{"formula": "Ca2ZrSnO6", "sg": "P4/mmm", "case": "on the lattice of Pb2ZrSnO6", "xc": "SCAN", "calculated energy band gap [eV]": 2.7}
{"formula": "Mg3Cu5O8", "sg": "Pm", "xc": "SevenNet-0 (machine-learned potential)", "polycrystalline shear modulus in the Voigt-Reuss-Hill approximation [GPa]": 19.18, "VRH-averaged elastic modulus E [GPa]": 54.49, "Poisson's ratio (Hill)": 0.420, "longitudinal sound velocity vl (polycrystalline) [km s⁻¹]": 5.553, "vt (polycrystal) [km s⁻¹]": 2.057, "elastic Debye temperature θD [K]": 304.7}
{"formula": "ZrGe3O8", "sg": "C222", "case": "using the ZrTi3O8 cell parameters", "xc": "DFT-PBE", "average nearest-neighbor distance [Å]": 1.959, "mean Ge-site bond distance (CN = 6) [Å]": 1.968}
{"formula": "rock-salt LaS", "sg": "Fm-3m", "xc": "DFT (r2SCAN)", "density of states within about 0.2 eV of the Fermi energy [states/eV per atom]": 0.545, "average band velocity magnitude at EF [10⁵ m/s]": 7.351}
{"formula": "Pt3RhAl4", "sg": "R3", "xc": "vdW-DF2", "formation enthalpy [eV per atom]": -1.0}
{"formula": "Ba3Al2Si2", "sg": "Immm", "case": "+3% biaxial strain in the (010) plane", "xc": "DFT-PBEsol", "density of states within about 0.2 eV of the Fermi energy [states/eV per atom]": 0.489, "energy relative to the unstrained structure [meV per atom]": 12.59, "average in-plane stress (tensile positive) [GPa]": 2.202}
{"formula": "InGaAlN3", "sg": "Cc", "xc": "DFT-PBEsol", "distance from nitrogen to the closest atom in its first coordination shell [Å]": 1.890, "longest N–X distance (X = first-shell neighbor) [Å]": 2.167}
{"formula": "YSc2Ga2N5", "sg": "Imm2", "case": "+1.6% axial strain along [001] at fixed cross-section", "xc": "DFT (r2SCAN)", "average nearest-neighbor distance [Å]": 2.182, "distance from yttrium to the closest atom in its first coordination shell [Å]": 2.294, "longest Y–X distance (X = first-shell neighbor) [Å]": 2.439}
{"formula": "ordered W0.5Mo0.5S2", "sg": "P-6m2", "case": "biaxial ε∥ = -3%, (0001) plane", "xc": "GFN1-xTB (tight binding)", "remark": "doubtful: it relaxed to a cell whose proportions differ from the given one's by over 8%", "harmonic average of the effective mass of holes over crystal directions [m_0]": 0.968, "energy relative to the unstrained structure [meV per atom]": 22.06, "average in-plane stress (tensile positive) [GPa]": -7.168}
{"formula": "Zr2Al", "sg": "I4/mcm", "case": "biaxial ε∥ = +0.8%, (001) plane", "xc": "DFT-PBEsol", "cell volume per atom [Å^3/atom]": 21}
{"formula": "WReTe4", "sg": "P-6m2", "xc": "SCAN", "remark": "doubtful: it includes the strain energy of another functional's geometry", "formation enthalpy [eV per atom]": 0.1}
{"formula": "α-BiFeO3", "xc": "SCAN", "remark": "not the ground state", "calculated energy band gap [eV]": 0.2}